Computed values

Task: estimate the r²SCAN result for Al1 Cu2 Ir1 (R3m, no. 160).
Answer: density of states within about 0.2 eV of the Fermi level 0.427 states/eV per atom

Task: estimate the vdW-DF-C09 result for MnP-type iron monophosphide ((010)-plane biaxial strain: +2%) (remark: doubtful).
Answer: density of states within about 0.2 eV of the Fermi level 0.210 states/eV per atom

Task: estimate the PBEsol result for InBNSb (P3m1) (+2.4% biaxial strain in the (0001) plane).
Answer: density of states within about 0.2 eV of the Fermi level 0.138 states/eV per atom, energy relative to the unstrained cell 13.00 meV/atom and mean in-plane stress, positive in tension 4.889 GPa

Q: What does PBEsol give for PtNi3GeSi3 (Pm) (+1.5% biaxial strain in the (001) plane)?
A: The density of states within about 0.2 eV of the Fermi level is 0.269 states/eV per atom, the energy relative to the unstrained cell is 4.753 meV/atom and the mean in-plane stress, positive in tension is 3.793 GPa.

Task: estimate the r²SCAN result for HfTaSi4 (Amm2) (on the lattice of TiTaSi4).
Answer: density of states within about 0.2 eV of the Fermi level 0.361 states/eV per atom

Task: estimate the PBEsol result for Cl6 Cs1 P1 Sn2 (P4/mmm, no. 123).
Answer: density of states within about 0.2 eV of the Fermi level 1.441 states/eV per atom

Q: What does PBEsol+D3(BJ) give for AuIn2 (Fm-3m)?
A: The density of states within about 0.2 eV of the Fermi level is 0.332 states/eV per atom and the mean Fermi velocity is 11.61 10⁵ m/s.

Q: What does LDA give for ordered W0.5Mo0.5 (Cmmm, no. 65)?
A: The density of states within about 0.2 eV of the Fermi level is 0.538 states/eV per atom and the mean Fermi velocity is 7.942 10⁵ m/s.

Task: estimate the PBE+U result for Ba1 Co1 Ni1 O5 Sr1 (Pmmm, no. 47) (at p = 8 GPa) (remark: doubtful: the run may have ended in a false, metastable or unconverged electronic or spin state).
Answer: density of states within about 0.2 eV of the Fermi level 0.404 states/eV per atom, spin polarisation near the Fermi level -77.82 % and largest spin moment on one atom 3.154 μB

Task: estimate the PBEsol result for Li2Ni2CS (P4mm).
Answer: density of states within about 0.2 eV of the Fermi level 0.417 states/eV per atom

Task: estimate the PBEsol result for ZrCd (P4/nmm).
Answer: density of states within about 0.2 eV of the Fermi level 0.703 states/eV per atom and mean Fermi velocity 3.732 10⁵ m/s

Q: What does PBE give for C3 Nb1 Ta2 (Amm2, no. 38)?
A: The density of states within about 0.2 eV of the Fermi level is 0.792 states/eV per atom.

Task: estimate the r²SCAN result for AlB2-type yttrium diboride ((0001)-plane biaxial strain: +2%).
Answer: density of states within about 0.2 eV of the Fermi level 0.275 states/eV per atom, mean Fermi velocity 6.516 10⁵ m/s, energy relative to the unstrained cell 11.40 meV/atom and mean in-plane stress, positive in tension 7.436 GPa

Task: estimate the PBEsol result for TaVN (P4/nmm).
Answer: density of states within about 0.2 eV of the Fermi level 0.491 states/eV per atom

Q: What does PBEsol give for NiGe (P213)?
A: The density of states within about 0.2 eV of the Fermi level is 0.398 states/eV per atom.

Task: estimate the LDA result for nickel selenide (NiSe) (P42/mmc, no. 131) (+3% [001] uniaxial strain) (remark: doubtful: the average over energy may be far from the value at the Fermi level itself, and can even change the other way).
Answer: density of states within about 0.2 eV of the Fermi level 0.709 states/eV per atom